{"compound": "Cr1 Mn2 Ni9", "space_group": "P4/mmm", "method": "DFT (r2SCAN)", "reflectance at 450 nm [%]": 61, "reflectance at 550 nm [%]": 64, "reflectance at 633 nm [%]": 56, "reflectance at 650 nm [%]": 54}
{"compound": "B2 Ca3 Pd6 Pt1", "space_group": "R-3m", "method": "DFT (r2SCAN)", "absolute value of the nuclear quadrupole coupling constant of boron [MHz]": 0.503, "highest ν_NQR(B) [MHz]": 0.251}
{"compound": "Br6 Ge2 Zn1", "space_group": "C2/c", "method": "r²SCAN+rVV10", "ΔHf [eV atom⁻¹]": -0.7}
{"compound": "C₂₁H₁₇NO", "space_group": "Pc", "method": "r²SCAN+rVV10", "shortest C–H distance [Å]": 1.08, "shortest C–O distance [Å]": 1.24, "shortest C–N distance [Å]": 1.35, "first-neighbor distance r(C–C) [Å]": 1.39}
{"compound": "KCd(OCN)3", "space_group": "Pnma", "method": "r²SCAN shifted to the HSE06 gap", "refractive index in the long-wavelength limit": 1.66, "electronic dielectric constant": 2.74, "589 nm refractive index": 1.68, "birefringence Δn at long wavelengths": 0.290, "optical anisotropy Δn (589 nm)": 0.308, "Abbe value": 44}
{"compound": "K1 Mn1 O8 Tc2", "space_group": "P-3m1", "method": "DFT (r2SCAN)", "λ_dip (reflectance) [nm]": 590, "reflectance at the dip minimum [%]": 9}
{"compound": "C1 Cu3 Zr3", "space_group": "Fd-3m", "method": "DFT (r2SCAN)", "reflectance at 450 nm [%]": 48, "reflectance at 550 nm [%]": 56, "reflectance at 633 nm [%]": 59, "reflectance at 650 nm [%]": 59}
{"compound": "C16H12K2N4O22U", "space_group": "P-1", "method": "r²SCAN+U", "energy above the convex hull [meV atom⁻¹]": 137, "ρ [g/cc]": 2.36}
{"compound": "Hf3 Ru2 Zn1", "space_group": "P4/mmm", "method": "DFT (r2SCAN)", "elastic stiffness constant C11 [GPa]": 333, "elastic stiffness constant C12 [GPa]": 100, "elastic stiffness constant C13 [GPa]": 115, "elastic stiffness constant C33 [GPa]": 251, "elastic stiffness constant C44 [GPa]": 89.0, "elastic stiffness constant C66 [GPa]": 89.0}
{"compound": "Al2 Au6 Zn1", "space_group": "Fmmm", "method": "DFT (r2SCAN)", "Au 5d PDOS per atom integrated over occupied states": 9.7, "normalized first moment of the occupied Au 5d projected density of states about EF [eV]": -5.18, "Zn 3d PDOS per atom integrated over occupied states": 10, "normalized first moment of the occupied Zn 3d projected density of states about EF [eV]": -8.10, "Al 3p PDOS per atom integrated over occupied states": 2.6, "normalized first moment of the occupied Al 3p projected density of states about EF [eV]": -4.91}
{"compound": "Au2 Cu2 Zn3", "space_group": "R-3m", "method": "DFT (r2SCAN)", "abs. cross section per particle volume (small sphere in water, 400–700 nm) [μm²/μm³]": 24, "abs. cross section per particle volume (small sphere in water, 700–1350 nm) [μm²/μm³]": 1.0}
{"compound": "Cl7 In1 Na2 Sn2", "space_group": "Imm2", "method": "r²SCAN+rVV10 shifted to the HSE06 gap", "refractive index at 589 nm for light polarized along a": 2.31, "nb(589 nm)": 2.03, "refractive index for 589 nm light polarised parallel to the c-axis": 2.09}